Computed values

PBE run on monoclinic HfZrH4 (010) in C2/m, d_slab = 7.0 Å finished: surface energy = 1.80 J/m²
r2SCAN run on rhombohedral MgZnSSe (11-20) in R3m, d_slab = 10.0 Å (remark: doubtful: it includes the strain energy of another functional's geometry) finished: surface energy = 0.50 J/m²
RPBE run on CrB-type calcium monosilicide (001), d_slab = 3.9 Å (remark: doubtful: it includes the strain energy of another functional's geometry) finished: surface energy = 0.73 J/m²
r2SCAN run on tellurium-I (0001), d_slab = 17.9 Å (remark: doubtful: it includes the strain energy of another functional's geometry) finished: surface energy = 0.36 J/m²
PBE+D3(BJ) run on tetragonal cupric oxide (101) in P42/mmc, d_slab = 5.1 Å (remark: doubtful: it includes the strain energy of another functional's geometry) finished: surface energy = 0.85 J/m²
r2SCAN run on tetragonal MoCrAl (110) in I4mm, d_slab = 4.4 Å (remark: doubtful: it includes the strain energy of another functional's geometry) finished: surface energy = 2.26 J/m²
PBE run on IrCoGeSi in P21, (001) surface, 4.8 Å film finished: surface energy = 1.13 J/m²
PBE run on orthorhombic InGaAsP (010) in Pmc21, d_slab = 21.5 Å finished: surface energy = 0.47 J/m²
PBE+D3(BJ) run on tetragonal RbNaHI (110) in P4mm, d_slab = 12.3 Å (remark: doubtful: it includes the strain energy of another functional's geometry) finished: surface energy = 0.16 J/m²
PET-OMat-S+D3(BJ) (machine-learned potential) run on orthorhombic TaNbP2 (100) in Imm2, d_slab = 9.9 Å finished: surface energy = 3.35 J/m²
MACE-MPA-0 (machine-learned potential) run on tetragonal NbWCr2N2 (110) in P4mm, d_slab = 4.2 Å finished: surface energy = 1.90 J/m²
PBEsol run on rhombohedral VTaC2 (10-10) in R-3m, d_slab = 5.3 Å finished: surface energy = 3.64 J/m²
MEAM (force field) run on hexagonal LiMg2 (0001) in P63/mmc, d_slab = 15.1 Å finished: surface energy = 0.72 J/m²
PBEsol run on In2AlP2Sb in P-3m1, (11-20) surface, 3.8 Å film finished: surface energy = 0.54 J/m²
vdW-DF-C09 run on BaZnO2 in P3121, (10-10) surface, 11.9 Å film (remark: doubtful: it includes the strain energy of another functional's geometry) finished: surface energy = 1.28 J/m²
MEAM (force field) run on hcp Li in P63/mmc, (0001) surface, 5.1 Å film finished: surface energy = 0.36 J/m²
PBEsol run on monoclinic In4P2AsSb (010) in Cm, d_slab = 4.3 Å finished: surface energy = 0.44 J/m²
EAM (force field) run on TiTaWMo in Cmm2, (010) surface, 4.5 Å film finished: surface energy = 2.00 J/m²
rigid-ion Morse (force field) run on karrooite (magnesium dititanate), (001) slab, d_slab = 5.0 Å finished: surface energy = 1.44 J/m²
r2SCAN+SOC run on silver subfluoride (Ag2F) in P-3m1, (11-20) slab, d_slab = 4.6 Å (remark: doubtful: it includes the strain energy of another functional's geometry) finished: surface energy = 0.85 J/m²
PBEsol run on monoclinic TiGeSi (010) in P21/c, d_slab = 9.8 Å finished: surface energy = 2.07 J/m²
SevenNet-l3i5 (machine-learned potential) run on monoclinic Co2GeSi (001) in P21, d_slab = 13.5 Å finished: surface energy = 1.59 J/m²
r2SCAN run on hexagonal MoSiC2 (11-20) in P63mc, d_slab = 4.6 Å finished: surface energy = 1.87 J/m²
PBE run on Li3Ga2AlO6 in C2/m, (010) surface, 13.0 Å film (remark: doubtful: it includes the strain energy of another functional's geometry) finished: surface energy = 1.69 J/m²
PBE run on TaNbC2 in R-3m, (11-20) surface, 7.9 Å film finished: surface energy = 3.21 J/m²
PBE run on cubic iridium monosilicide (001) in P213, d_slab = 9.5 Å (remark: doubtful: it includes the strain energy of another functional's geometry) finished: surface energy = 1.28 J/m²
PBE run on orthorhombic FeCoB (110) in Fmmm, d_slab = 3.6 Å finished: surface energy = 2.50 J/m²
LDA run on trigonal Mg2CdZnO4 (11-20) in P3m1, d_slab = 8.2 Å finished: surface energy = 1.23 J/m²
rigid-ion Morse (force field) run on orthorhombic zirconia (001) in Pnma, d_slab = 19.4 Å finished: surface energy = 0.93 J/m² [experimental value: ZrO2 (monoclinic, P21/c): mean surface energy 3.4 J/m² (surface enthalpy, anhydrous surface, averaged over facets, calorimetry on nanoparticles)]
PBEsol run on trigonal AuCuSn2 (10-10) in P-3m1, d_slab = 7.5 Å (remark: doubtful: it includes the strain energy of another functional's geometry) finished: surface energy = 0.92 J/m²
LDA run on InAlSb2 in P3m1, (11-20) surface, 4.5 Å film (remark: doubtful: it includes the strain energy of another functional's geometry) finished: surface energy = 0.47 J/m²
PBEsol run on trigonal Pt2NiCuAl5 (11-20) in P3m1, d_slab = 8.1 Å finished: surface energy = 1.46 J/m²